Calculated properties

At the HSE06 (partly with r2SCAN force constants) + T-matrix and Boltzmann transport level, interstitial Fe (Fe_i) in cubic diamond (C) (neutral, 2 unpaired electrons, 1e20 defects/cm³) (remark: the same calculation in r2SCAN missed its lab check; leaves out scattering by the defect's spin or reorientation; from a small supercell, whose images affect the defect strongly) shows a drop in κ_lat at T = 300 K of 84 % and a thermal resistivity increment ΔW (300 K) of 2.0 m K/kW.

According to LAK ΔSCF on r2SCAN geometries, the metal atom (of those within 4 Å) whose 1s level changes most at an O vacancy (charge +2) in amorphous Ga-Zn-O with Ga:Zn = 1:2 (remark: not checked against measurements; a learned potential made the glass; without the cell's charged background, about 0.2 eV higher per unit of positive charge; some sites include a lasting rearrangement of the glass) has an average Zn 2p binding energy shift for 6 sites occupied by Zn, with respect to the Zn average in the defect-free film of 0.59 eV, a Zn 2p BE shift vs. the defect-free film's Zn mean (lowest of 6 Zn sites) of 0.16 eV and a maximum ΔE_B(Zn 2p) over 6 Zn-occupied sites, referenced to the mean for Zn in the defect-free film of 1.09 eV.

At the transition-state theory on HSE06-D3(BJ)//r2SCAN+rVV10 level, the reaction O-[C6H15Si]* + MoO2Cl2 → O-MoOCl2(O[C6H15Si])* at a full inhibitor layer of butyl(dimethylamino)dimethylsilane (bound by SiMe2(nBu)(NMe2) + H* → SiC6H15* + C2H7N; 2.7 per nm²) on amorphous Al2O3 with 7.2 OH per nm² (1.11 nm² cell, gas at 10 Pa) (remark: not checked against measurements; a higher saddle may lie on the way; an unconfirmed saddle; one patch of a glass that a learned potential made; the slab has a lower form; with estimated vibrations) shows an Arrhenius E_a of the reaction from the adsorbed state at 400 °C of 1.20 eV, a log10 of the rate constant from the adsorbed state in s⁻¹ at 400 °C of 2.5, a log k_b (base 10, backward reaction, s⁻¹) at 400 °C of 2.0 and a log10 of the one-way (forward) rate per site in s⁻¹ at 400 °C, with no reverse reaction of -6.8.

According to r2SCAN on PBEsol geometries, O atoms dispersed at random in the lattice interstices of Al (Fm-3m) (12.0 per 100 lattice sites) has a density of states at the Fermi level of 0.33 states/(eV atom).

According to scalar-relativistic r2SCAN, an isolated Co⁰–Y⁰ atom pair (lowest electronic state found, positive if the Y end is positive) has an electric dipole moment at an internuclear distance of 2 Å of 3.09 D.

At the r2SCAN+rVV10 level, the reaction O-GaMe2* + H2O + H2O → O-GaMe(OH)* + CH4 + H2O (co-reactant's ligand exchange; following O-H* + GaMe3 → O-GaMe2* + CH4; the grafted Ga is bonded to one O and one OH of the surface) on α-cristobalite SiO2(101) with 4.9 single silanols per nm² (1.63 nm² cell) shows a lower limit of the transition-state imaginary frequency of 995 cm^-1.

At the HSE06 hybrid DFT level, the complex formed by In-site Hf and a Zn monovacancy (HfIn–VZn) in InGaZnO4 (P2/m) (Ga and Zn ordered in rows, charge 0, spin 1/2, on the In site with 6 O at a mean 2.19 Å, about C1 symmetry, nucleus: O with 1 Ga at 1.89 Å and 1 Zn at 1.99 Å, with the most spin) (remark: this charge is never the stable one) shows a p-projected spin magnetization within the atom's PAW sphere of 0.689 electrons.

At the DFT-LDA level, h-BN-like bulk Al0.75Sc0.25N (layers kept flat) with 6.25% of the cations replaced by Mg and 2.08% of the N atoms removed for charge compensation (stress-free, one quasi-random Al33Sc12Mg3N47 cell) (remark: not checked against measurements) shows a lattice constant a of 3.395 Å and a cell parameter c of 4.207 Å.